[RPBE at r2SCAN's lattice] cubic Y₂O₃, complex of the H interstitial and the H interstitial, q = 0, point group C1 (remark: the structure may be metastable in r2SCAN): length of the shortest H–O bond at the defect center = 0.990 Å, H···O distance to the nearest acceptor faced by the defect's H nearest to O = 1.966 Å, length of the shortest H–Y bond at the defect center = 2.193 Å
[PBEsol at r2SCAN's lattice] beta-Ga2O3 (C2/m), Ti on Ga's site next to interstitial H, charge +1, at a 6-fold site of Ga, C1 symmetry: bond length r(H–O) in the defect centre = 1.010 Å, H···O distance from the defect H atom to the nearest acceptor it points toward = 1.768 Å